the reaction H2* → 2 H* on Ru(0001) precovered with 1.3 dmpd per nm² (1.59 nm² cell, dmpd: 2,4-dimethylpentadienyl) was studied in r2SCAN+rVV10//rev-vdW-DF2 (remark: the same calculation in rev-vdW-DF2 missed its lab check on clean surfaces' barriers), where its barrier height from the adsorbed reactant to the transition state equals 0.07 eV, its ETS − E(separately adsorbed products) equals 0.72 eV and its ETS relative to the gas-phase reactant equals -0.61 eV.
Within HSE06 on r2SCAN geometries, an O atom (bonded to 1 In, 1 Ga and 2 Zn; 1.85 Å from the defect) at interstitial H (charge -1; as a hydroxyl; nearest metals Zn at 2.4 Å, Zn at 2.4 Å, Zn at 2.6 Å, Zn at 2.7 Å and In at 2.7 Å) in amorphous In-Ga-Zn oxide (In:Ga:Zn = 1:3:6) (remark: such values missed their lab check; a learned potential made the glass; it may ionize in a larger cell; metals trap two of the electrons, and in HSE06 such forms are almost never as stable as charge +1) is found to have an oxygen-17 quadrupolar coupling C_Q of -2.60 MHz.
A Ga atom (bonded to 5 O; 3.74 Å from the defect) at an O vacancy holding two H (charge +2; as one H on metal and a hydroxyl; the missing O was bonded to 3 In and 1 Ga; nearest metals In at 2.1 Å, Ga at 2.1 Å, In at 2.4 Å, In at 2.6 Å and In at 3.3 Å) in amorphous In-Ga oxide (In:Ga = 2:1) was studied in LAK on r2SCAN geometries (remark: such values missed their lab check; a learned potential made the glass), where its ⁷¹Ga quadrupolar coupling constant C_Q equals -13.9 MHz.
Within r²SCAN, Li on Hf's site at the I2 stacking fault on (0001) in Hf in P63/mmc is found to have a nearest-neighbor distance of Li on the site nearest the fault plane of 3.171 angstrom, a shortest interatomic distance to Li at a site far from the fault of 3.115 angstrom and a relaxation volume far from the fault of -4.8 Å3.